According to DFT (PBEsol), ThRhP (I41md) has a logarithmic mean energy of the phonons that couple of 10.4 meV, a London penetration depth without defects of 85 nm, a coherence length without defects of 53 nm, a spread of the superconducting gap over the Fermi surface of 62 %, a product of λ and the phonons' mean square energy of 167 meV² and a thermodynamic critical field at 0 K of 55 mT.
According to DFT (PBEsol), Mg2In (P-62m) has a logarithmic mean energy of the phonons that couple of 10.5 meV, a London penetration depth without defects of 37 nm, a coherence length without defects of 3304 nm and a product of λ and the phonons' mean square energy of 104 meV².
According to DFT (PBEsol), PtTe (R-3m) has a logarithmic mean energy of the phonons that couple of 9.2 meV, a London penetration depth without defects of 38 nm, a coherence length without defects of 2085 nm and a product of λ and the phonons' mean square energy of 69 meV².
According to DFT (PBEsol), Ag2CdZn (P4/mmm) has a logarithmic mean energy of the phonons that couple of 9.5 meV and a product of λ and the phonons' mean square energy of 42 meV².
According to DFT (PBEsol), RaAu2 (I41/amd) has a logarithmic mean energy of the phonons that couple of 6.0 meV and a product of λ and the phonons' mean square energy of 16 meV².
According to DFT (PBEsol), YGe2 (Cmcm) has a logarithmic mean energy of the phonons that couple of 13.3 meV, a London penetration depth without defects of 46 nm, a coherence length without defects of 270 nm, a spread of the superconducting gap over the Fermi surface of 72 % and a product of λ and the phonons' mean square energy of 140 meV².
At the DFT (PBEsol) level, RhTe2 (Pnnm) shows a logarithmic mean energy of the phonons that couple of 12.1 meV, a London penetration depth without defects of 61 nm, a coherence length without defects of 115 nm, a spread of the superconducting gap over the Fermi surface of 46 % and a product of λ and the phonons' mean square energy of 139 meV².
According to DFT (PBEsol), Zr4Cu3 (P6/mmm) has a logarithmic mean energy of the phonons that couple of 8.5 meV, a London penetration depth without defects of 81 nm, a coherence length without defects of 6 nm, a spread of the superconducting gap over the Fermi surface of 47 % and a product of λ and the phonons' mean square energy of 283 meV².
At the DFT (PBEsol) level, Ti2NbIn (P4/mmm) shows a logarithmic mean energy of the phonons that couple of 16.0 meV, a London penetration depth without defects of 56 nm, a coherence length without defects of 124 nm, a spread of the superconducting gap over the Fermi surface of 45 % and a product of λ and the phonons' mean square energy of 218 meV².
According to DFT (PBEsol), LaYTe (I4/mmm) has a logarithmic mean energy of the phonons that couple of 10.8 meV, a London penetration depth without defects of 80 nm, a coherence length without defects of 784 nm and a product of λ and the phonons' mean square energy of 73 meV².
According to DFT (PBEsol), LiLu2In (Fm-3m) has a logarithmic mean energy of the phonons that couple of 12.0 meV and a product of λ and the phonons' mean square energy of 59 meV².
At the DFT (PBEsol) level, La2C2S (C2/m) shows a logarithmic mean energy of the phonons that couple of 17.2 meV, a London penetration depth without defects of 58 nm, a coherence length without defects of 163 nm, a spread of the superconducting gap over the Fermi surface of 55 % and a product of λ and the phonons' mean square energy of 1003 meV².
According to DFT (PBEsol), Ag5AlO2 (P-3m1) has a logarithmic mean energy of the phonons that couple of 14.6 meV and a product of λ and the phonons' mean square energy of 69 meV².
According to DFT (PBEsol), RaSr4 (I4/m) has a logarithmic mean energy of the phonons that couple of 5.4 meV and a product of λ and the phonons' mean square energy of 7 meV².
According to DFT (PBEsol), antifluorite Be2B has a logarithmic mean energy of the phonons that couple of 57.4 meV, a London penetration depth without defects of 27 nm, a coherence length without defects of 139 nm, a spread of the superconducting gap over the Fermi surface of 9 % and a product of λ and the phonons' mean square energy of 2154 meV².
According to DFT (PBEsol), Sr6GaGe (P-6) has a logarithmic mean energy of the phonons that couple of 8.4 meV and a product of λ and the phonons' mean square energy of 19 meV².
According to DFT (PBEsol), ZnInGa3 (I4mm) has a logarithmic mean energy of the phonons that couple of 6.6 meV, a London penetration depth without defects of 34 nm, a coherence length without defects of 210 nm, a spread of the superconducting gap over the Fermi surface of 26 % and a product of λ and the phonons' mean square energy of 101 meV².
According to DFT (PBEsol), ScMo2GaB4 (P-6m2) has a logarithmic mean energy of the phonons that couple of 28.5 meV and a product of λ and the phonons' mean square energy of 458 meV².
At the DFT (PBEsol) level, BaPdTlBi (Cmcm) shows a logarithmic mean energy of the phonons that couple of 3.9 meV, a London penetration depth without defects of 81 nm, a coherence length without defects of 238 nm, a spread of the superconducting gap over the Fermi surface of 37 % and a product of λ and the phonons' mean square energy of 34 meV².
At the DFT (PBEsol) level, TiZn7 (Fm-3m) shows a logarithmic mean energy of the phonons that couple of 13.2 meV, a London penetration depth without defects of 45 nm, a coherence length without defects of 741 nm and a product of λ and the phonons' mean square energy of 131 meV².
At the DFT (PBEsol) level, CaLaBi (I4/mmm) shows a logarithmic mean energy of the phonons that couple of 9.3 meV and a product of λ and the phonons' mean square energy of 30 meV².
According to DFT (PBEsol), TiNbC2 (R-3m) has a logarithmic mean energy of the phonons that couple of 39.3 meV, a London penetration depth without defects of 42 nm, a coherence length without defects of 198 nm, a spread of the superconducting gap over the Fermi surface of 34 % and a product of λ and the phonons' mean square energy of 1286 meV².
According to DFT (PBEsol), Rh3InPbS2 (R-3m) has a logarithmic mean energy of the phonons that couple of 14.2 meV and a product of λ and the phonons' mean square energy of 102 meV².
At the DFT (PBEsol) level, Zr3NbN4 (Pm-3m) shows a logarithmic mean energy of the phonons that couple of 19.5 meV, a London penetration depth without defects of 33 nm, a coherence length without defects of 29 nm, a spread of the superconducting gap over the Fermi surface of 49 % and a product of λ and the phonons' mean square energy of 1178 meV².
According to DFT (PBEsol), Ba2AgAu (Amm2) has a logarithmic mean energy of the phonons that couple of 7.1 meV and a product of λ and the phonons' mean square energy of 20 meV².
At the DFT (PBEsol) level, PdAgPb4 (I422) shows a logarithmic mean energy of the phonons that couple of 6.3 meV, a London penetration depth without defects of 44 nm, a coherence length without defects of 493 nm, a spread of the superconducting gap over the Fermi surface of 28 % and a product of λ and the phonons' mean square energy of 37 meV².
According to DFT (PBEsol), TiCuSn (P63mc) has a logarithmic mean energy of the phonons that couple of 16.5 meV, a product of λ and the phonons' mean square energy of 100 meV² and a thermodynamic critical field at 0 K of 0 mT.
At the DFT (PBEsol) level, Ni4PdGaAs (P4/mmm) shows a logarithmic mean energy of the phonons that couple of 14.2 meV and a product of λ and the phonons' mean square energy of 28 meV².
According to DFT (PBEsol), TiSnTe (P4/nmm) has a logarithmic mean energy of the phonons that couple of 16.0 meV and a product of λ and the phonons' mean square energy of 51 meV².
According to DFT (PBEsol), LuTe3 (Cmcm) has a logarithmic mean energy of the phonons that couple of 11.9 meV and a product of λ and the phonons' mean square energy of 61 meV².
According to DFT (PBEsol), LiPd2CuH (P4/mmm) has a logarithmic mean energy of the phonons that couple of 26.3 meV and a product of λ and the phonons' mean square energy of 760 meV².
At the DFT (PBEsol) level, Zr2AsP (R-3m) shows a logarithmic mean energy of the phonons that couple of 17.5 meV, a London penetration depth without defects of 53 nm, a coherence length without defects of 675 nm, a spread of the superconducting gap over the Fermi surface of 65 % and a product of λ and the phonons' mean square energy of 215 meV².